DFT results

| Compound | Space group | System | Functional | Surface formation energy [J/m2] |
|---|---|---|---|---|
| rhombohedral Bi₂Pd₂Pt₇Te₆ | R3m | (0001) facet | r2SCAN+rVV10 | 0.6 |
| trigonal BaGaPbH | P3m1 | (011̄2) facet | r2SCAN+rVV10 | 0.8 |
| LaPt2Ge2 | P4/nmm | (103) surface | r²SCAN | 1.1 |
| orthorhombic PrNiH₃ | Cmcm | (111) facet, spin polarization neglected | r²SCAN | 0.8 |
| triclinic BiRhF₈ | P1̄ | (110) facet | r2SCAN+rVV10 | 0.3 |
| BaAu2O4 | Cmmm | (021) surface | r2SCAN+rVV10 | 0.5 |
| LaTh3CN3 | Pm-3m | (100) surface | r²SCAN | 1.0 |
| hexagonal BaLaAu | P6₃/mmc | (101̄2) facet | r2SCAN+rVV10 | 0.3 |
| cubic AcAuPb | F4̄3m | (100) facet, a different cut | r²SCAN | 0.9 |
| hexagonal LaHTe | P6₃/mmc | (101̄0) facet | r2SCAN+rVV10 | 0.7 |
| RhInSn | I4/mmm | (101) surface, another cut | r²SCAN | 0.9 |
| orthorhombic NaCa₂Cu₂Si₂ | Immm | (001) facet | r²SCAN | 0.6 |